[r2SCAN+U+rVV10] AuVI₆ (C2/m, no. 12): zz component of the V electric-field-gradient tensor in its principal axis system = 5.47 ×10²¹ V/m², (Vxx − Vyy)/Vzz at the V site = 0.97, magnitude of CQ(V) = 6.88 MHz, highest-frequency V NQR line = 1.32 MHz
[r2SCAN+rVV10] Rb₂TeI₄ (I4/mmm, no. 139): zz component of the Rb electric-field-gradient tensor in its principal axis system = 0.131 ×10²¹ V/m², (Vxx − Vyy)/Vzz at the Rb site = 0.00, magnitude of CQ(Rb) = 0.422 MHz, highest-frequency Rb NQR line = 0.211 MHz, zz component of the Te electric-field-gradient tensor in its principal axis system = -137 ×10²¹ V/m², (Vxx − Vyy)/Vzz at the Te site = 0.00
[r2SCAN+U] FeOF (Pnma, no. 62): zz component of the F electric-field-gradient tensor in its principal axis system = -4.67 ×10²¹ V/m², (Vxx − Vyy)/Vzz at the F site = 0.54
[r2SCAN] CaAgIn₃ (I4mm, no. 107): zz component of the Ca electric-field-gradient tensor in its principal axis system = 1.46 ×10²¹ V/m², (Vxx − Vyy)/Vzz at the Ca site = 0.00, magnitude of CQ(Ca) = 1.44 MHz, highest-frequency Ca NQR line = 0.308 MHz, zz component of the Ag electric-field-gradient tensor in its principal axis system = -6.53 ×10²¹ V/m², (Vxx − Vyy)/Vzz at the Ag site = 0.00